Computed values

r2SCAN predicts that TlSe-type In0.5Ga0.5Se (uniaxial ε_[110] = +2.4%, ε⊥ = 0) has an average nearest-neighbor distance of 2.617 Å, a shortest In–neighbor distance in the first coordination shell of 3.164 Å and a maximum first-shell bond length around indium of 3.492 Å.
r2SCAN gives Sr4N4ClF (C2) (on the lattice of Ba4N4ClF) an average nearest-neighbor distance of 2.086 Å and a mean distance between the Sr site and its first-shell neighbors of 2.857 Å.
r2SCAN gives uranium boron carbide (UBC) (Cmcm, No. 63) (+2.4% (001) biaxial strain, out-of-plane dimension fixed) an average nearest-neighbor distance of 1.857 Å, a shortest B–neighbor distance in the first coordination shell of 1.591 Å and a maximum first-shell bond length around boron of 1.591 Å.
r²SCAN+rVV10 gives Ge3S2Te4 (P3m1, No. 156) (+1% (0001) biaxial strain, out-of-plane dimension fixed) an average nearest-neighbor distance of 2.664 Å, a shortest Ge–neighbor distance in the first coordination shell of 2.507 Å and a maximum first-shell bond length around germanium of 2.783 Å.
r²SCAN+rVV10 gives WSn2S6 (C2/m) (+2% uniaxial strain along [010], other dimensions held) an average nearest-neighbor distance of 2.472 Å, a shortest W–neighbor distance in the first coordination shell of 2.367 Å and a maximum first-shell bond length around tungsten of 2.477 Å.
r²SCAN+D3(BJ) gives C8H7ClO2Ru (P-1, No. 2) (+3% (001) biaxial strain, out-of-plane dimension fixed) an average nearest-neighbor distance of 1.226 Å, a shortest Ru–neighbor distance in the first coordination shell of 1.859 Å and a maximum first-shell bond length around ruthenium of 1.861 Å.
r2SCAN gives elemental tin (Sn) (Cmcm, No. 63) (+3% (001) biaxial strain, out-of-plane dimension fixed) an average nearest-neighbor distance of 2.890 Å, a shortest Sn–neighbor distance in the first coordination shell of 2.878 Å and a maximum first-shell bond length around tin of 2.929 Å.
PBEsol gives CaMn2Sn2 (Fmmm, No. 69) (in the CaAg2Sn2 lattice) an average nearest-neighbor distance of 2.841 Å and a ⟨dNN⟩ (Mn site, 4-fold coordination) of 2.673 Å.
r2SCAN gives ordered CuScSe1.75S0.25 (Imm2, No. 44) (in the Cu4In4Se7S lattice) an average nearest-neighbor distance of 2.441 Å and a ⟨dNN⟩ (Sc site, 4-fold coordination) of 2.571 Å.
r2SCAN gives Ni3CuAl6 (P3m1, No. 156) (shear strain of +2.25% between the [1-100] and [0001] directions) an average nearest-neighbor distance of 2.408 Å, a shortest Cu–neighbor distance in the first coordination shell of 2.478 Å and a maximum first-shell bond length around copper of 2.738 Å.
r2SCAN predicts that TiMoN (I41md, No. 109) (uniaxial ε_[110] = +2%, ε⊥ = 0) has an average nearest-neighbor distance of 2.064 Å, a shortest Ti–neighbor distance in the first coordination shell of 2.055 Å and a maximum first-shell bond length around titanium of 2.138 Å.
PBEsol gives vanadium(IV) oxide (VO2) (Pnnm, No. 58) (in the MnO2 lattice) an average nearest-neighbor distance of 1.854 Å and a ⟨dNN⟩ (V site, 6-fold coordination) of 1.877 Å.